First-principles data

monoclinic SnSSe (space group C2/m, no. 12), ultrathin sheet, number of layers: 2 by HSE06+D3 => ionization potential 6.7 eV
trigonal CsK2ScP2O8 (space group P-3m1, no. 164), neutral H interstitial (H_i), cell size N_atoms = 28 by SOGGA => calculated widest gap near the Fermi level 4.764 eV, calculated gap between filled and empty levels 0.000 eV